Computed values

When ZrGe3O8 [P2] is calculated with HSE06+BSE, the RI at 589 nm (incl. excitons) is 2.128.